1. monoclinic Br4 Cs2 O2 Pu1 in P2_1/c: r2SCAN+rVV10 shifted to the HSE06 gap long-wavelength refractive index 1.85, high-frequency dielectric constant 3.42, refractive index at 589 nm 2.01, static electronic birefringence 0.052, birefringence at 589 nm 0.167, direct absorption edge (α = 1 μm⁻¹) 2.22 eV
2. tetragonal Ge1 Rh6 Ti1 in P4/mmm: r²SCAN mean Ti Bader volume 8.8 Å³, mean Rh Bader volume 15.0 Å³, mean Ge Bader volume 12.2 Å³
3. monoclinic Co1 N3 Ti6 in P2_1/m: r²SCAN Drude plasma frequency 1.70 eV, r.m.s. Fermi speed 1.65 ×10⁵ m/s, ρλ 30.4 ×10⁻¹⁶ Ω m², min. plasma freq. 1.29 eV, plasma frequency along the direction where it is highest 2.03 eV, ρ × λ (best axis) 22.3 ×10⁻¹⁶ Ω m²
4. monoclinic Ag3 Br6 I2 Th1 in C2/m: r2SCAN+rVV10 electronic density of states at the Fermi level N(EF) 0.59 per eV per atom
5. Sc3Ir2Ag in P4/mmm: r²SCAN bulk elastic modulus 130 GPa
6. tetragonal ordered BaMg0.5Zn1.5Au2 in P-4m2: r²SCAN C11 86.0 GPa, C12 35.6 GPa, C13 56.4 GPa, C33 68.7 GPa, C44 17.3 GPa, C66 6.5 GPa
7. Sr2Au3Ga4Sn in P-4m2: r²SCAN mean Bader charge on strontium atoms 1.42 e, mean Bader charge on gold atoms -1.17 e, mean Bader charge on gallium atoms 0.19 e, mean Bader charge on tin atoms -0.07 e
8. monoclinic Ac1 Np1 Se4 Tl2 in P2/m: r2SCAN+rVV10 magnitude of the Np spin magnetic moment with spin-orbit coupling 3.59 μ_B